Crystal & Space group & Method & Result & experimental value \\
\hline
yavapaiite-type BaTi(PO$_4$)$_2$ & - & HSE & computed smallest direct band-gap energy E$_g$,dir 4.55 eV; computed E$_g$ (with SOC) 4.51 eV & BaTi(PO4)2 (phase not stated): band gap = 3.8 eV (298 K) \\
Y$_2$(CN$_2$)$_3$ & R-3c & r²SCAN & theoretical density 2.76 g/cc; E$_{coh}$ per atom 6.36 eV per atom & - \\
ZrRe2 & R-3m & r²SCAN & computed E$_{gap}$ 0.00 eV & ZrRe2 (C14, P63/mmc): band gap = 0 eV (a metal, no gap) \\
Ba$_3$NiO$_4$ & R-3c & r²SCAN & average volume per atom 18.4 A^3/atom & - \\
Sr$_2$BiI & R-3m & r2SCAN+rVV10 & formation energy from the elements -1.47 eV per atom & - \\
Sr$_3$RhSn$_3$ & C2/m & r²SCAN & theoretical density 5.64 g/cc; decomposition energy ΔE$_d$ (compound minus competing phases) 29 meV per atom; E$_{coh}$ per atom 3.67 eV per atom; density of states at the Fermi level 0.52 per eV per atom & - \\
LiBC & P6$_3$/mmc & RPA on RPBE's orbitals, for r2SCAN's lowest face & E$_{surf}$ (RPA) 1.46 J m-2 & - \\
NaWO$_3$ & Pnma & r²SCAN & formation energy from the elements -2.31 eV per atom & - \\